{"compound": "Co interstitial in a-SrTiO3", "system": "for q = 0, averaged over cells with only the lowest-energy site of each counted", "method": "PBEsol on r2SCAN geometries", "remark": "not checked against measurements; a learned potential made the glass", "incorporation energy with respect to bulk Co [eV]": 2.00, "insertion energy relative to an isolated Co atom [eV]": -3.82}
{"compound": "tetragonal hafnium orthosilicate", "space_group": "I41/amd, No. 141", "system": "fluorine-on-oxygen substitution complexed with a titanium-on-hafnium substitution, charge -1, spin 1, about Cs symmetry, nucleus: F with 1 Si at 1.65 Å and 1 Hf at 2.24 Å, part of the defect, 2.75 Å from the atom with the most spin", "method": "hybrid DFT (HSE06)", "remark": "in a test radical the isotropic part was over 25% off the all-electron value", "¹⁹F hyperfine A-tensor eigenvalue with the smallest absolute value [MHz]": 129, "¹⁹F hyperfine A-tensor eigenvalue with the second-largest absolute value [MHz]": 130, "largest-magnitude ¹⁹F HFC tensor principal component [MHz]": 162, "core contribution to the ¹⁹F Fermi-contact hyperfine coupling [MHz]": -2.89}
{"compound": "O vacancy with added N near the amorphous SiO2/amorphous InGaZnO4 interface", "system": "3.1 Å from interface 2 on the amorphous InGaZnO4 side", "method": "HISS", "remark": "one site in one model; a lower structure may be missing; the passivant doesn't stay bonded at the defect; includes a wider rearrangement of the stack; an unsure charge correction; its depth differs with its charge; not checked against measurements", "energy change on passivation, atoms exchanged with N2 molecules, Fermi level at midgap of amorphous InGaZnO4 (negative if exothermic) [eV]": -0.03, "reaction energy for passivating the defect with NH3 and liberating 3/2 H2, Fermi level at the middle of the amorphous InGaZnO4 band gap (exothermic negative) [eV]": 1.20}
{"compound": "tetragonal SnO2 (P42/mnm) with 3.12% of the O atoms replaced by I (1.7×10²¹ cm⁻³)", "system": "neutral dopants repeated periodically, r2SCAN lattice constants of the undoped host, site symmetry m (Cs), SOC neglected", "method": "HSE06 on r2SCAN geometries", "remark": "this method missed its lab check; the host is distorted throughout the cell; another form is close in energy, and other methods may prefer it", "conduction-electron optical mass m_opt [m₀]": 0.450, "bare plasma frequency ωp [eV]": 2.30}
{"compound": "amorphous indium zinc oxide with an atomic In:Zn ratio of 5:1", "system": "In atom (bonded to 5 O; to 6 O without the defect; 2.44 Å from the defect) at an O vacancy (charge 0; the missing O was bonded to 3 In; nearest metals In at 2.3 Å, In at 2.3 Å, In at 2.4 Å, In at 2.8 Å and In at 3.2 Å)", "method": "DFT (r2SCAN)", "remark": "not checked against measurements; a learned potential made the glass; with the core hole its sign may differ", "initial-state In 1s core-level shift (CLS) from the mean In binding energy in the defect-free film [eV]": 0.54, "initial-state chemical shift of the In 1s XPS binding energy from the same atom's defect-free value [eV]": 0.37}
{"compound": "cyclo[CCCH2CH2CCCH2CH2]_ad + O_ad → cyclo[CCCH2CH2CCCH2CH]_ad + OH_ad on the (100) surface of Ir", "method": "r2SCAN+rVV10//rev-vdW-DF2", "remark": "not checked against measurements", "ΔE_rxn (species adsorbed separately) [eV]": -0.32}
{"compound": "sublimation Na3(C7H18NSi)3(s) → Na3(C7H18NSi)3(g) (C7H18NSi has SMILES CC(C)(C)[N-][Si](C)(C)C)", "system": "crystalline molecular solid, P-1, 2 formula units per primitive unit cell, crystallographic disorder removed in the model", "method": "PBE0-D4//rev-vdW-DF2", "remark": "the same calculation in rev-vdW-DF2 missed its lab check on differences between like compounds", "E_sub (no ZPE or thermal corrections) [kJ mol⁻¹]": 144.5, "ΔH_sub(298 K) estimated as ΔE_static − 2RT [kJ mol⁻¹]": 139.5, "D4 London dispersion contribution to the sublimation energy (no vibrations) [kJ mol⁻¹]": 149.7}
{"compound": "InGaZnO4 (R3m) with Ge on 4% of the In sites (4.9×10²⁰ cm⁻³)", "system": "crystal with Ga and Zn in separate layers, periodic array of neutral dopants, at the undoped r2SCAN lattice, no spin-orbit coupling", "method": "LAK on r2SCAN geometries", "remark": "not checked against measurements", "Fermi-surface band velocity as a fraction of the undoped band's, corrected for folding by the dopant superlattice": 0.99, "spectral weight of the unfolded band at the Fermi surface [%]": 98, "projection of the band onto Ge atoms at the Fermi surface [%]": 1.7, "wavefunction weight of the undoped band on the replaced atom at kF [%]": 1.1}
{"compound": "the reaction Ti(N(CH3)2)2Cl2* + SiCl3* → Ti(N(CH3)2)2Cl* + SiCl4* on Si-terminated C49-TiSi2(021) (axes a < c < b)", "method": "rev-vdW-DF2", "remark": "this method puts whole depositions too far uphill", "ΔE_rxn (species adsorbed separately) [eV]": 0.81}
{"compound": "hexagonal wurtzite CdSe (P6₃mc) containing 4.9×10²⁰ I per cm³ on Se sites, 2.78% of them", "system": "periodically repeated neutral impurity, at the pure host's r2SCAN+rVV10 lattice constants, SOC not included", "method": "DFT (r2SCAN)", "remark": "not checked against measurements", "electron Fermi energy (EF − Ec) with the donors replaced by host atoms and their electrons compensated by jellium [eV]": 1.100}
{"compound": "amorphous In2O3", "system": "O atom (bonded to 4 In; 2.96 Å from the defect) at interstitial H (charge -1; as H on metal; nearest metals In at 1.9 Å, In at 2.0 Å, In at 2.8 Å, In at 3.0 Å and In at 3.3 Å)", "method": "HSE06 on r2SCAN geometries", "remark": "such values missed their lab check; a learned potential made the glass; usually not the lowest form at this charge", "¹⁷O C_Q [MHz]": 3.05}
{"compound": "fluorinated ZnO(10-10) (wurtzite) with F at 11.9 per nm²", "system": "reacted SiCl4 (split into Cl3Si (on O) and Cl (on Zn)), adsorbed at a surface density of 0.75 × 10¹⁴ per cm²", "method": "r2SCAN on r2SCAN+rVV10 geometries", "remark": "the surface is metastable, as it has a lower form; other products may be lower", "vacuum-level shift upon adsorption (vs. the adsorbate-free surface) [eV]": -0.61}
{"compound": "Nb-O bond breaking by H3PO4(aq) in Nb2O5 modeled as a NbO(OH)2-ONbO(OH)2 cluster", "system": "3 additional explicit waters, etchant concentration 1 mol L⁻¹, via initial coordination of the entering ligand to the metal, not the lowest route located", "method": "r2SCAN-D4/SMD//B3LYP-D4", "remark": "this method missed its lab check; rough, as a constrained structure stands in for a saddle; the metal has fewer neighbors than in many solids, so may react far more easily than its film; the metal may hold too few waters; ωB97M-V's barriers on metals are below measured ones; forms with a further bridge, which can be much lower, were left out", "Gibbs free energy barrier at 25 °C (largest rise from the reactants or any preceding minimum) [kJ mol⁻¹]": 43.6}
{"compound": "an O vacancy in amorphous In-Ga-Zn oxide (In:Ga:Zn = 2:1:2)", "method": "HSE06 + transition-state theory with r2SCAN prefactors", "remark": "a learned potential made the glass; not checked against measurements", "SD over samples of the activation energy for defect diffusion (charge +2, 100–400 °C) [eV]": 0.10}
{"compound": "single Co atom adsorbed at the B step edge (triangular microfacet) of Ti(0001)", "method": "transition-state theory on RPBE with PBEsol's prefactor", "remark": "the same calculation in r2SCAN+rVV10 missed its lab check on barriers; the prefactor is assumed, and may be tenfold off; only a scale, as the barrier is under 3 kT", "rate constant k(250 °C) per path for hops along the step's lower edge [s⁻¹]": 2.5e+11, "rate constant k(400 °C) per path for hops along the step's lower edge [s⁻¹]": 4.3e+11}
{"compound": "initially clean Mo(211) after adsorption of 6.2 S atoms per nm²", "system": "0.97 nm^2 surface supercell", "method": "r2SCAN+rVV10", "remark": "r2SCAN+rVV10's magnetism here may be an artefact", "Bader charge state (average net charge) of newly added S attached to 4 Mo [e]": -0.92, "⟨d(S–Mo)⟩ for added S bonded to 4 Mo [Å]": 2.485}
{"compound": "diamond(111) surface, 1 ML H (one per top C atom)", "system": "etch step (*C)3CH + O(g) → (*C)3C• + OH(g) (O• taking H), 0.88 nm^2 surface supercell", "method": "rev-vdW-DF2//r2SCAN+rVV10", "remark": "not checked against measurements; the gas has taken charge in one state, which semilocal DFT tends to put too low", "adsorption energy before reaction (negative if bound) [eV]": -0.64}
{"compound": "hexagonal tantalum disilicide", "space_group": "P6222, No. 180", "system": "isolated [10-10] wire in vacuum, 0.97 nm in diameter,, wire stoichiometry Ta14Si28, 42 atoms in the 1D unit cell", "method": "RPBE on rescaled r2SCAN geometries", "remark": "this method missed its lab check on elements' work functions; partly reconstructed from the ideal cut", "WF [eV]": 4.25}
{"compound": "hexagonal titanium aluminum carbide (Ti2AlC)", "space_group": "P63/mmc, No. 194", "system": "Mₙ₊₁AXₙ (MAX) phase", "method": "RPBE", "lattice parameter a [Å]": 3.085, "lattice parameter c [Å]": 13.837}
{"compound": "zinc-blende SiGe", "system": "manganese interstitial, an ordered alloy, charge +1, spin 2, about C3v symmetry, nucleus: Si with 4 Ge at 2.39 to 2.40 Å, 4.61 Å from the atom with the most spin, mean of 6 alike", "method": "PBEsol on HSE06 geometries", "N↑ − N↓ in the atom's Voronoi cell [electrons]": 0.004}
{"compound": "CH3CH2NCH2_ads → CH2CH2NCH2_ads + H_ads on aluminum-terminated Ni2Al3(10-11)", "method": "r2SCAN+rVV10//rev-vdW-DF2", "remark": "the same calculation in rev-vdW-DF2 missed its lab check", "energy barrier for the surface reaction from the adsorbed initial state [eV]": 1.71, "apparent activation energy relative to the gas-phase reactant [eV]": -1.01}
{"compound": "Cu(100) (clean surface)", "system": "surface Cu atom (bonded to H and 8 Cu, and to Si of the adsorbate; 0.1 Å above the adsorbate-free surface's top heavy atom; one of 4 alike) beside reacted Si2H6 (split into 2 × SiH3 (on Cu)), adsorbed at a surface density of 0.99 × 10¹⁴ per cm²", "method": "PBEsol ΔSCF on r2SCAN+rVV10 geometries", "remark": "its lab check passed, but had no case like this; other products may be lower", "Cu 2p3/2 BE (vs. EF, one-point calibration to experiment) [eV]": 933.04, "XPS chemical shift of Cu 2p3/2 from the substrate component [eV]": 0.23}
{"compound": "polar orthorhombic (Pca21) HfO2 with Sr on 3.12% of the cation sites, compensating vacancies on 1.56% of the O sites and uncompensated vacancies on 3.12% of the O sites", "system": "stress-free, one quasi-random Hf31SrO61 cell, uniform polarization reversal with the polar and spacer layers swapping roles", "method": "HSE06 on r2SCAN+rVV10 geometries", "theoretical band gap (at the transition state) [eV]": 2.2}
{"compound": "α-cristobalite SiO2(101) with 4.9 single silanols per nm²", "system": "band of the Si-O stretch of OH bonded to Si (mixed with the motion of the slab's own bonds; one mode per cell) at the reacting site before the step O-HfBr3* + H2S → O-HfBr2(SH)* + HBr (earlier: HfBr4 binds at O-H and loses Br as HBr), 1.6 nm² cell", "method": "DFT (PBEsol)", "remark": "not checked against measurements", "integrated IR absorption intensity per cell, polarised along the surface normal [km/mol]": 6.8}